First-principles data

We ran MACE-MPA-0 (machine-learned potential) on tetragonal strontium iron lead oxide (SrFe2PbO6) (P4/mmm) and found that its lowest optical phonon frequency at Γ (imaginary shown as negative) is -66.42 cm⁻¹.
Experimentally, unstrained TiBaO3 (Pm-3m) has a band gap of 3.41 eV (thermal gap from high-temperature equilibrium conductivity (above 600 C), conductivity minimum vs PO2). When cubic TiBaO3 (Pm-3m) (+2.4% biaxial strain in the (001) plane, other dimensions held) is calculated with GW (G0W0 from LDA), the calculated min. direct gap is 3.096 eV.